RPBE run on diamond-cubic germanium (space group Fd-3m, #227), O_i–F_i, experimental lattice parameters, charge state +1, Cs symmetry finished: average O–Ge bond length (2 bonds of the defect O, 64-site supercell, single k-point) = 1.823 Å, shortest F–Ge bond length at the defect (64-site supercell, single k-point) = 1.938 Å